Crystal, Space group, System, Theory, Remark, Result
lithium hydroselenide, #9, "neutral vacant Li site, 72 atoms/cell", LDA, doubtful, net spin magnetic moment per cell 0.102 Bohr magnetons; largest local magnetic moment (spin contribution) 0.020 Bohr magnetons
KNaTeBr₆, #149, "neutral K interstitial, 27 atoms/cell", r²SCAN, -, net spin magnetic moment per cell 1 Bohr magnetons; largest local magnetic moment (spin contribution) 0.147 Bohr magnetons
W₂VReS₈, #44, "neutral Re-on-S antisite (site 4 of 4), 24 atoms/cell", rVV10, -, net spin magnetic moment per cell 3 Bohr magnetons; largest local magnetic moment (spin contribution) 2.051 Bohr magnetons
NaLaHf₂O₆, #44, "Nb substitutional on Hf, 1 out of 8", GGA-PBEsol, "doubtful: the moment doesn't fit the electron count, so bands are partly filled on this k-mesh", net spin magnetic moment per cell 0.778 Bohr magnetons; largest local magnetic moment (spin contribution) 0.301 Bohr magnetons
Cu₂ZnSnO₄, #25, "Ga substitutional on Zn, 1 out of 4", HSE06+D3(BJ), -, net spin magnetic moment per cell 3 Bohr magnetons; largest local magnetic moment (spin contribution) 0.716 Bohr magnetons
ZnAl2O4 spinel, Fd-3m, "Se substituting for Al, 1 in 16", M05-2X, -, net spin magnetic moment per cell 1 Bohr magnetons; largest local magnetic moment (spin contribution) 0.470 Bohr magnetons
ZnIn₆GeN₈, #6, "neutral vacant In site (site 6 of 6), 32 atoms/cell", r²SCAN, -, net spin magnetic moment per cell 3 Bohr magnetons; largest local magnetic moment (spin contribution) 0.656 Bohr magnetons
ordered Mg₀.₅Zn₀.₅O, #21, "neutral vacant Mg site (site 2 of 2), 24 atoms/cell", GGA-PBEsol, -, net spin magnetic moment per cell 2 Bohr magnetons; largest local magnetic moment (spin contribution) 0.370 Bohr magnetons
arsenic(II) sulfide, #19, "neutral As interstitial, 32 atoms/cell", OFR2, -, net spin magnetic moment per cell 1 Bohr magnetons; largest local magnetic moment (spin contribution) 0.268 Bohr magnetons
pyrochlore Y₂V₂O₇, -, "Fe substitutional on vanadium, 1 out of 8", HISS, -, net spin magnetic moment per cell 11 Bohr magnetons; largest local magnetic moment (spin contribution) 4.044 Bohr magnetons
LiMnPO₅, #2, "neutral vacant O site (site 4 of 5), 32 atoms/cell", AM05+U, -, net spin magnetic moment per cell 0.001 Bohr magnetons; largest local magnetic moment (spin contribution) 3.737 Bohr magnetons
CaMg₅Se₆, #12, "neutral vacant Mg site (site 3 of 3), 36 atoms/cell", r2SCAN+D4, "doubtful: the moment doesn't fit the electron count, so bands are partly filled on this k-mesh", net spin magnetic moment per cell 0.778 Bohr magnetons; largest local magnetic moment (spin contribution) 0.099 Bohr magnetons
HfNbV₂C₄, #160, "Mn substitutional on vanadium (site 1 of 4), 25% Mn doping", MGGAC, doubtful, net spin magnetic moment per cell 2.079 Bohr magnetons
CrAu₁₂In₃, #123, "neutral vacant In site (site 1 of 2), 32 atoms/cell", GGA-PBEsol, doubtful, net spin magnetic moment per cell 8.319 Bohr magnetons
LaFeAl₂O₆, #146, "neutral vacant Al site (site 1 of 2), 40 atoms/cell", optB88-vdW, "not the ground state; doubtful: the moment doesn't fit the electron count, so bands are partly filled on this k-mesh", net spin magnetic moment per cell 16.11 Bohr magnetons; largest local magnetic moment (spin contribution) 3.568 Bohr magnetons
zinc-blende InP, F-43m, "Ta substituting for In, 1 in 16", LDA, -, net spin magnetic moment per cell 1.926 Bohr magnetons; largest local magnetic moment (spin contribution) 0.869 Bohr magnetons
Tl₂ZrBr₆, #12, "Cd substitutional on Tl, 1 out of 8", GGA-PBEsol, -, net spin magnetic moment per cell 1 Bohr magnetons; largest local magnetic moment (spin contribution) 0.216 Bohr magnetons
ordered Hg₀.₂Zn₀.₈S₀.₄Te₀.₆, #160, "neutral vacant S site (site 1 of 2), 40 atoms/cell", r²SCAN, -, net spin magnetic moment per cell 0.000 Bohr magnetons; largest local magnetic moment (spin contribution) 0.000 Bohr magnetons
BeZnSeTe, #160, "Bi substitutional on Se, 1 out of 7", GGA-PBEsol, doubtful, net spin magnetic moment per cell 0.325 Bohr magnetons; largest local magnetic moment (spin contribution) 0.049 Bohr magnetons
Cs₂NaTlF₆, #225, "O substitutional on F, 4.17% O doping", PBEsol+D3(BJ), -, net spin magnetic moment per cell 1 Bohr magnetons; largest local magnetic moment (spin contribution) 0.849 Bohr magnetons
Rh2O3(II)-type diiron trioxide, -, "Sn substitutional on Fe, 1 out of 16", r²SCAN, -, net spin magnetic moment per cell 66 Bohr magnetons; largest local magnetic moment (spin contribution) 4.036 Bohr magnetons
chalcopyrite silver aluminum ditelluride, -, "Ta substitutional on Al, 1 out of 8", GGA-PBEsol, -, net spin magnetic moment per cell 2 Bohr magnetons; largest local magnetic moment (spin contribution) 1.137 Bohr magnetons
CaY2Se4, P2/m, "neutral Ca interstitial, 28-atom cell", HSE, doubtful, net spin magnetic moment per cell 0.498 Bohr magnetons; largest local magnetic moment (spin contribution) 0.037 Bohr magnetons
copper(I) tetracyanoborate, #215, "Co substitutional on Cu, 1 out of 4", r²SCAN, -, net spin magnetic moment per cell 2 Bohr magnetons; largest local magnetic moment (spin contribution) 1.982 Bohr magnetons